{"formula": "MgYZn2Pb", "sg": "I-4m2, tetragonal", "xc": "r2SCAN", "lowest ω_opt(Γ) (< 0 if imaginary) [cm-1]": 67.10}
{"formula": "BeMg3S4", "sg": "P-43m, cubic", "xc": "LDA", "formation enthalpy [eV per atom]": -1.39}
{"formula": "MgHgSn2As3P", "sg": "P1, triclinic", "case": "(001) in-plane biaxial strain of +1.5%", "xc": "PBEsol", "remark": "without LO-TO splitting", "highest-frequency Γ mode without LO–TO splitting [cm-1]": 332}
{"formula": "Ba4N2BrI", "sg": "R-3m, rhombohedral", "xc": "r2SCAN", "mh* (harmonic average over directions) [m0]": 1.614}